Computed values

Q: What does PET-OMAD-S (machine-learned potential) give for ordered Cs0.5Rb0.5CdSb0.5As0.5 (No. 38)?
A: The polycrystalline transverse sound velocity is 1.456 km s⁻¹ and the elastic-constant Debye temperature T_D is 151.5 K.

Task: estimate the r²SCAN result for Gd3O (P6322).
Answer: polycrystalline transverse sound velocity 1.985 km s⁻¹ and elastic-constant Debye temperature T_D 228.2 K